Pca2_1 HfO₂ (001) slab in vacuum (8 cation layers), polar axis c, 1×2 cell, with 1 × (O²⁻ added on the positive face and O²⁻ taken off on the negative face) per 52 Å² cell by r2SCAN+rVV10 (remark: not checked against measurements) → average net cation charge from Bader analysis in cation layer 1, counted from the face with positive bound charge 2.57 e, average net cation charge from Bader analysis in cation layer 2, counted from the face with positive bound charge 2.65 e, average net cation charge from Bader analysis in cation layer 3, counted from the face with positive bound charge 2.66 e, average net cation charge from Bader analysis in cation layer 4, counted from the face with positive bound charge 2.66 e, average net cation charge from Bader analysis in cation layer 5, counted from the face with positive bound charge 2.66 e, average net cation charge from Bader analysis in cation layer 6, counted from the face with positive bound charge 2.66 e